cubic tribarium tungstate (space group Fm3̄m)
functional: r²SCAN
hole effective mass in the heaviest direction: 3.53 m0
separation ΔE between the top valence band and the next lower band at the hole band edge: 0.00 eV
smallest vertical gap to the next band up among states near the conduction band edge: 1.12 eV
minimum VB1–VB2 splitting over states near the VBM: 0.00 eV

rhombohedral Li₃Cu₃V₂Se₈ (space group R3m)
functional: r²SCAN
hole effective mass in the heaviest direction: 2.655 m0
separation ΔE between the top valence band and the next lower band at the hole band edge: 0.00 eV
N_v*K* (electrons): 2.6

cubic AlCr₃N₄ (space group Pm3̄m)
functional: r²SCAN
hole effective mass in the heaviest direction: 0.96 m0
separation ΔE between the top valence band and the next lower band at the hole band edge: 0.44 eV
smallest vertical gap to the next band up among states near the conduction band edge: 0.00 eV
minimum VB1–VB2 splitting over states near the VBM: 0.30 eV

trigonal KLiZnS₂ (space group P3m1)
functional: r²SCAN
hole effective mass in the heaviest direction: 6.73 m0
separation ΔE between the top valence band and the next lower band at the hole band edge: 0.00 eV
minimum same-k energy spacing from the lowest conduction band to the next near the conduction band minimum: 2.27 eV
minimum VB1–VB2 splitting over states near the VBM: 0.00 eV
energy separation between the CBM and the opposite-spin conduction band edge: 0.00 eV
splitting between the spin-up and spin-down valence band maxima: 0.00 eV

orthorhombic lead bromide
functional: r²SCAN
hole effective mass in the heaviest direction: 3.12 m0
separation ΔE between the top valence band and the next lower band at the hole band edge: 0.08 eV
smallest vertical gap to the next band up among states near the conduction band edge: 0.00 eV
minimum VB1–VB2 splitting over states near the VBM: 0.00 eV
larger of mean m_e* and mean m_h* at the r²SCAN level: 1.86 m0
max(m_e*, m_h*)/min(m_e*, m_h*) from r2SCAN mean effective masses: 2.31

YCuS2 (space group P212121)
functional: r²SCAN
hole effective mass in the heaviest direction: 3.93 m0
separation ΔE between the top valence band and the next lower band at the hole band edge: 0.14 eV
smallest vertical gap to the next band up among states near the conduction band edge: 0.21 eV
minimum VB1–VB2 splitting over states near the VBM: 0.00 eV
heavier-carrier mean m*: 1.43 m0

monoclinic SrCd₂SbP (space group P2₁/m)
functional: r²SCAN+rVV10
hole effective mass in the heaviest direction: 1.05 m0
separation ΔE between the top valence band and the next lower band at the hole band edge: 0.34 eV
smallest vertical gap to the next band up among states near the conduction band edge: 0.33 eV
minimum VB1–VB2 splitting over states near the VBM: 0.24 eV
heavier-carrier mean m*: 0.24 m0
e–h directional contrast: 8.8

Cd3(BO3)2 (space group Pnnm)
functional: r²SCAN
hole effective mass in the heaviest direction: 3.65 m0
separation ΔE between the top valence band and the next lower band at the hole band edge: 0.80 eV
smallest vertical gap to the next band up among states near the conduction band edge: 1.85 eV
minimum VB1–VB2 splitting over states near the VBM: 0.52 eV
energy separation between the CBM and the opposite-spin conduction band edge: 0.00 eV
splitting between the spin-up and spin-down valence band maxima: 0.00 eV

orthorhombic Zn₂VN₃ (space group Cmc2₁)
functional: r²SCAN
hole effective mass in the heaviest direction: 2.38 m0
separation ΔE between the top valence band and the next lower band at the hole band edge: 0.94 eV
smallest vertical gap to the next band up among states near the conduction band edge: 0.50 eV
minimum VB1–VB2 splitting over states near the VBM: 0.58 eV
energy separation between the CBM and the opposite-spin conduction band edge: 0.00 eV
splitting between the spin-up and spin-down valence band maxima: 0.00 eV

orthorhombic magnesium germanium nitride
functional: r²SCAN
hole effective mass in the heaviest direction: 3.56 m0
separation ΔE between the top valence band and the next lower band at the hole band edge: 0.09 eV
smallest vertical gap to the next band up among states near the conduction band edge: 2.28 eV
minimum VB1–VB2 splitting over states near the VBM: 0.00 eV

monoclinic Ca₃MgSi₂ (space group P2₁/m)
functional: r²SCAN+rVV10
hole effective mass in the heaviest direction: 1.02 m0
separation ΔE between the top valence band and the next lower band at the hole band edge: 0.31 eV
smallest vertical gap to the next band up among states near the conduction band edge: 0.88 eV
minimum VB1–VB2 splitting over states near the VBM: 0.12 eV
heavier-carrier mean m*: 0.44 m0
e–h directional contrast: 47.6

hexagonal thallium(I) arsenate (space group P6₃)
functional: r²SCAN
hole effective mass in the heaviest direction: 2.40 m0
separation ΔE between the top valence band and the next lower band at the hole band edge: 0.23 eV
smallest vertical gap to the next band up among states near the conduction band edge: 0.65 eV
minimum VB1–VB2 splitting over states near the VBM: 0.01 eV
energy separation between the CBM and the opposite-spin conduction band edge: 0.00 eV
splitting between the spin-up and spin-down valence band maxima: 0.00 eV

hexagonal ordered K₀.₅Li₀.₅AlSb (space group P6̄m2)
functional: r²SCAN+rVV10
hole effective mass in the heaviest direction: 1.42 m0
separation ΔE between the top valence band and the next lower band at the hole band edge: 0.60 eV
smallest vertical gap to the next band up among states near the conduction band edge: 1.11 eV
min[E_VB1(k) − E_VB2(k)] for the top two valence bands near the VBM: 0.37 eV

hexagonal TlYSe₂ (space group P6₃/mmc)
functional: r²SCAN+rVV10
hole effective mass in the heaviest direction: 0.46 m0
separation ΔE between the top valence band and the next lower band at the hole band edge: 0.98 eV
smallest vertical gap to the next band up among states near the conduction band edge: 0.08 eV
minimum VB1–VB2 splitting over states near the VBM: 0.85 eV
energy separation between the CBM and the opposite-spin conduction band edge: 0.00 eV
splitting between the spin-up and spin-down valence band maxima: 0.00 eV

orthorhombic cadmium germanium phosphide (space group Pna2₁)
functional: r²SCAN
hole effective mass in the heaviest direction: 1.21 m0
separation ΔE between the top valence band and the next lower band at the hole band edge: 0.17 eV
smallest vertical gap to the next band up among states near the conduction band edge: 0.11 eV
minimum VB1–VB2 splitting over states near the VBM: 0.09 eV
energy separation between the CBM and the opposite-spin conduction band edge: 0.00 eV
splitting between the spin-up and spin-down valence band maxima: 0.00 eV

monoclinic Cd₇In₂Te₁₀ (space group C2)
functional: r²SCAN+rVV10
hole effective mass in the heaviest direction: 5.64 m0
separation ΔE between the top valence band and the next lower band at the hole band edge: 0.05 eV
smallest vertical gap to the next band up among states near the conduction band edge: 1.17 eV
minimum VB1–VB2 splitting over states near the VBM: 0.00 eV
energy separation between the CBM and the opposite-spin conduction band edge: 0.00 eV
splitting between the spin-up and spin-down valence band maxima: 0.00 eV

orthorhombic Cs₂AgGeCl₅ (space group Ima2)
functional: r²SCAN
hole effective mass in the heaviest direction: 45.87 m0
separation ΔE between the top valence band and the next lower band at the hole band edge: 0.01 eV
smallest vertical gap to the next band up among states near the conduction band edge: 0.00 eV
minimum VB1–VB2 splitting over states near the VBM: 0.01 eV
energy separation between the CBM and the opposite-spin conduction band edge: 0.00 eV
splitting between the spin-up and spin-down valence band maxima: 0.00 eV

orthorhombic CuAuI₂ (space group Pccm)
functional: r²SCAN
hole effective mass in the heaviest direction: 2.01 m0
separation ΔE between the top valence band and the next lower band at the hole band edge: 0.25 eV
smallest vertical gap to the next band up among states near the conduction band edge: 0.46 eV
minimum VB1–VB2 splitting over states near the VBM: 0.20 eV
electron effective mass averaged in the layer plane from r2SCAN: 0.24 m0

Li2TlBO3 (space group Pmmn)
functional: r²SCAN
hole effective mass in the heaviest direction: 1.88 m0
separation ΔE between the top valence band and the next lower band at the hole band edge: 0.00 eV
smallest vertical gap to the next band up among states near the conduction band edge: 0.00 eV
minimum VB1–VB2 splitting over states near the VBM: 0.00 eV

trigonal MgMn₂As₂ (space group P3̄m1)
functional: r²SCAN
hole effective mass in the heaviest direction: 1.72 m0
separation ΔE between the top valence band and the next lower band at the hole band edge: 0.19 eV
smallest vertical gap to the next band up among states near the conduction band edge: 0.08 eV
minimum VB1–VB2 splitting over states near the VBM: 0.10 eV

rhombohedral Tl₂InCrI₆ (space group R3̄)
functional: r²SCAN
hole effective mass in the heaviest direction: 1.05 m0
density of states effective mass of holes m_dh: 1.80 m0
separation ΔE between the top valence band and the next lower band at the hole band edge: 0.01 eV
minimum VB1–VB2 splitting over states near the VBM: 0.00 eV

tetragonal scheelite bismuth vanadate
functional: r²SCAN
hole effective mass in the heaviest direction: 1.87 m0
separation ΔE between the top valence band and the next lower band at the hole band edge: 0.75 eV
smallest vertical gap to the next band up among states near the conduction band edge: 0.34 eV
minimum VB1–VB2 splitting over states near the VBM: 0.48 eV

hexagonal mercuric oxide
functional: r²SCAN
hole effective mass in the heaviest direction: 2.73 m0
min[E_VB1(k) − E_VB2(k)] for the top two valence bands near the VBM: 0.70 eV
smallest vertical gap to the next band up among states near the conduction band edge: 1.65 eV

LaAcO2Te (space group I4mm)
functional: r²SCAN
hole effective mass in the heaviest direction: 2.61 m0
separation ΔE between the top valence band and the next lower band at the hole band edge: 1.00 eV
smallest vertical gap to the next band up among states near the conduction band edge: 0.24 eV
minimum VB1–VB2 splitting over states near the VBM: 0.00 eV
energy separation between the CBM and the opposite-spin conduction band edge: 0.00 eV
splitting between the spin-up and spin-down valence band maxima: 0.00 eV

PbSb2O6-type calcium metaantimonate
functional: r²SCAN
hole effective mass in the heaviest direction: 8.62 m0
separation ΔE between the top valence band and the next lower band at the hole band edge: 0.50 eV
minimum same-k energy spacing from the lowest conduction band to the next near the conduction band minimum: 2.92 eV
minimum VB1–VB2 splitting over states near the VBM: 0.13 eV

monoclinic LiAuI₄ (space group P2₁/c)
functional: r²SCAN+rVV10
hole effective mass in the heaviest direction: 5.31 m0
separation ΔE between the top valence band and the next lower band at the hole band edge: 0.14 eV
smallest vertical gap to the next band up among states near the conduction band edge: 0.58 eV
minimum VB1–VB2 splitting over states near the VBM: 0.00 eV
minimum in-plane m_e*: 0.58 m0
conduction-band effective mass ratio in the layer plane (heaviest to lightest direction): 5.1

GeAsP (space group Pmc21)
functional: r²SCAN+rVV10
hole effective mass in the heaviest direction: 1.35 m0
separation ΔE between the top valence band and the next lower band at the hole band edge: 0.27 eV
smallest vertical gap to the next band up among states near the conduction band edge: 0.00 eV
minimum VB1–VB2 splitting over states near the VBM: 0.00 eV
limited DOS effective mass of electrons: 1.63 m0

triclinic Rb₂PbO₂ (space group P1̄)
functional: r²SCAN+rVV10
hole effective mass in the heaviest direction: 13.73 m0
separation ΔE between the top valence band and the next lower band at the hole band edge: 0.34 eV
smallest vertical gap to the next band up among states near the conduction band edge: 0.57 eV
minimum VB1–VB2 splitting over states near the VBM: 0.09 eV
energy separation between the CBM and the opposite-spin conduction band edge: 0.00 eV
splitting between the spin-up and spin-down valence band maxima: 0.00 eV

orthorhombic CaAgVO₄ (space group Cmcm)
functional: r²SCAN
hole effective mass in the heaviest direction: 4.33 m0
separation ΔE between the top valence band and the next lower band at the hole band edge: 0.31 eV
smallest vertical gap to the next band up among states near the conduction band edge: 0.10 eV
minimum VB1–VB2 splitting over states near the VBM: 0.00 eV
energy separation between the CBM and the opposite-spin conduction band edge: 0.00 eV
splitting between the spin-up and spin-down valence band maxima: 0.00 eV

triclinic PbCuAsO₄ (space group P1̄)
functional: r²SCAN
hole effective mass in the heaviest direction: 30.08 m0
separation ΔE between the top valence band and the next lower band at the hole band edge: 0.58 eV
smallest vertical gap to the next band up among states near the conduction band edge: 1.02 eV
minimum VB1–VB2 splitting over states near the VBM: 0.41 eV

KNbS2 (space group P63/mmc)
functional: r²SCAN
hole effective mass in the heaviest direction: 0.67 m0
separation ΔE between the top valence band and the next lower band at the hole band edge: 0.75 eV
smallest vertical gap to the next band up among states near the conduction band edge: 0.00 eV
minimum VB1–VB2 splitting over states near the VBM: 0.52 eV
energy separation between the CBM and the opposite-spin conduction band edge: 0.00 eV
splitting between the spin-up and spin-down valence band maxima: 0.00 eV

orthorhombic Cs₂Te₅ (space group Cmcm)
functional: r²SCAN+rVV10
hole effective mass in the heaviest direction: 0.95 m0
separation ΔE between the top valence band and the next lower band at the hole band edge: 0.28 eV
smallest vertical gap to the next band up among states near the conduction band edge: 0.32 eV
minimum VB1–VB2 splitting over states near the VBM: 0.19 eV
N_v*K* (electrons): 4.7